Calculated properties

GGA-PBEsol gives iron substituting for magnesium in zincblende MgSe (1/27 substitution) a ΔE_sub of 2.98 eV. DFT-LDA gives indium substituting for zinc (site 2 of 3) in MgZnO₂ (Cm, No. 8) (1/9 substitution) (remark: doubtful: it includes the strain energy of another functional's geometry) a ΔE_sub of 1.21 eV. vdW-DF-cx gives In substituting for Al (site 1 of 4) in GaAl4P5 (Cm) (1 in 12) (remark: doubtful: it includes the strain energy of another functional's geometry) a ΔE_sub of 0.95 eV. MACE-MPA-0 (machine-learned potential) predicts that chlorine substituting for sulfur (next to 4 Cd) in Cd₅ZnS₃Se₃ (P3m1, No. 156) (1/9 substitution) has a ΔE_sub of -0.08 eV. DFT-LDA gives lead substituting for yttrium (site 1 of 3) in YScN₂ (P3m1, No. 156) (1/9 substitution) a ΔE_sub of 6.14 eV. GGA-PBE gives indium substituting for tin in SnS₂ (I4₁/amd, No. 141) (1/8 substitution) a ΔE_sub of 0.76 eV. PET-OMat-S (machine-learned potential) gives Sr substituting for K in KO3Cl phase II (R3m) (1 in 7) (remark: doubtful: it relaxed to a cell whose proportions differ from the given one's by over 8%) a ΔE_sub of -2.06 eV. SevenNet-l3i5 (machine-learned potential) gives sulfur substituting for nitrogen in Zr₄C₃N (R-3m, No. 166) (1/4 substitution) a ΔE_sub of 1.17 eV. PET-OMat-S+D3(BJ) (machine-learned potential) predicts that chlorine substituting for sulfur in In₄Se₃S (P3m1, No. 156) (1/4 substitution) has a ΔE_sub of -0.01 eV. PBEsol+D3(BJ) gives phosphorus substituting for sulfur in 1T-SnSSe (1/9 substitution) (remark: doubtful: it includes the strain energy of another functional's geometry) a ΔE_sub of 1.69 eV. GGA-PBEsol predicts that manganese substituting for iron in CsCl-type FeCo (1/16 substitution) has a ΔE_sub of 0.03 eV. GGA-PBE gives nitrogen substituting for oxygen (next to 2 Sn) in Ba₂SnTiO₆ (P4mm, No. 99) (1/24 substitution) a ΔE_sub of 5.14 eV.